| compound | space group | case | functional | remark | result |
|---|---|---|---|---|---|
| Ti | P63/mmc | Ni migration by the interstitial mechanism | RPBE on r²SCAN geometries | not checked against measurements | solution energy at the highest saddle point, relative to bulk Ni 1.32 eV |
| TiB2 | P6/mmm, No. 191 | Sn_i diffusion | optB86b-vdW on r²SCAN geometries | not checked against measurements; may not be converged with the cell's size; a lower path may be missing | solution energy at the highest saddle point, relative to bulk Sn 17.11 eV |
| Ta | Im-3m, No. 229 | Rh_i diffusion | RPBE on r²SCAN geometries | not checked against measurements | solution energy at the highest saddle point, relative to bulk Rh 2.72 eV |
| Hf | P63/mmc, No. 194 | Mn_i diffusion | RPBE on r²SCAN geometries | not checked against measurements | solution energy at the highest saddle point, relative to bulk Mn 2.07 eV |